BaGdO3 in R-3c, (10-10) surface, 3.6 Å film by HSE12s → highest spin moment of any atom 6.913 μ_B
ZrVS4 in Pc by HSE06 hybrid DFT → highest spin moment of any atom 1.332 μ_B
BaZrO3 in I4/mcm, Mg dopant on a Zr site, on 1 of 8 sublattice sites by r2SCAN meta-GGA → highest spin moment of any atom 0.169 μ_B
Rb4IrO4 in I4/m by HISS (remark: not the ground state) → highest spin moment of any atom 1.540 μ_B
CdRhF6 in R-3 by DFT-LDA → highest spin moment of any atom 0.651 μ_B
KEuSiS4 in P2_1/m by HSE06 hybrid DFT → highest spin moment of any atom 6.315 μ_B
NiNbO4 (001) surface in C2/m, 6.1 Å slab by HSE06 hybrid DFT → highest spin moment of any atom 1.047 μ_B
BaMnS2O8 in R-3 by LDA+U → highest spin moment of any atom 4.666 μ_B
SrCaNi4F12 in C2/m by LDA+U → highest spin moment of any atom 1.730 μ_B
ZnMoF6 (11-20) surface in R-3, 5.2 Å slab by r2SCAN meta-GGA → highest spin moment of any atom 1.163 μ_B
Li2CoGeS4 in Pc by optPBE-vdW → highest spin moment of any atom 2.271 μ_B
Sr4HgSn2 in R-3m, Bi dopant on a Sn site, on 1 of 8 sublattice sites by r2SCAN meta-GGA → highest spin moment of any atom 0.047 μ_B
YUO4 in I4_1/amd by HSE06 hybrid DFT → highest spin moment of any atom 0.880 μ_B
FeCoNi6 in Cmcm by HSE06 hybrid DFT → highest spin moment of any atom 3.414 μ_B
TaMnFeSn (110) surface in F-43m, 6.4 Å slab by DFT (PBEsol) → highest spin moment of any atom 2.713 μ_B
CeCuOS in P4/nmm by HSE06 hybrid DFT → highest spin moment of any atom 0.958 μ_B
gamma-CuMoO4 in P-1, In dopant on a Cu site (site 2 of 3), on 1 of 6 sublattice sites by r2SCAN meta-GGA → highest spin moment of any atom 0.619 μ_B
Ce3Pt4Ge2Si2 in Immm by DFT (PBEsol) → highest spin moment of any atom 0.394 μ_B
Ti2Cr2GaS8 in Imm2 by HSEsol → highest spin moment of any atom 2.912 μ_B
Ba2RuO2Se2 (010) surface in C2/m, 10.0 Å slab by DFT (PBEsol) → highest spin moment of any atom 1.209 μ_B
NbOBrI2 in C2, neutral I vacancy (site 1 of 2), 30-site supercell by DFT (PBEsol) (remark: doubtful: differences from other cells or methods may come from unequal k-meshes, smearings or other settings) → highest spin moment of any atom 0.429 μ_B
CaGe2O5 in P-1, W substituting for Ge (site 2 of 3), 1 in 12 by HSE06 hybrid DFT (remark: doubtful: two programs disagree under PBEsol) → highest spin moment of any atom 1.031 μ_B
LiHAlPO5 in P-1, neutral Al vacancy (site 2 of 2), 36-atom cell by DFT (PBEsol) (remark: doubtful: differences from other cells or methods may come from unequal k-meshes, smearings or other settings) → highest spin moment of any atom 0.272 μ_B
Zn13AgTi14O42 in R3 by TM → highest spin moment of any atom 0.397 μ_B
BaPbUCoO6 in F-43m by PBEsol+SOC → highest spin moment of any atom 2.448 μ_B, largest magnitude of the atomic orbital moment μ_L 0.226 μ_B
BaSr2RhO5 in Immm, (010) surface, 5.9 Å film by HSE06 hybrid DFT → highest spin moment of any atom 0.503 μ_B
FeAlO4 in I4_1md by r2SCAN meta-GGA (remark: not the ground state) → highest spin moment of any atom 2.272 μ_B
Ca2CoO3 in Immm by r2SCAN meta-GGA → highest spin moment of any atom 0.996 μ_B
Li2EuGeS4 in I-42m by HISS → highest spin moment of any atom 6.946 μ_B
V5O12 in P1 by DFT-LDA → highest spin moment of any atom 0.736 μ_B
TlNiGaF6 (11-20) surface in P312, 10.4 Å slab by HISS → highest spin moment of any atom 1.818 μ_B
CuMnBiSe3 in P2_1/m by r²SCAN+rVV10 (remark: not the ground state) → highest spin moment of any atom 4.468 μ_B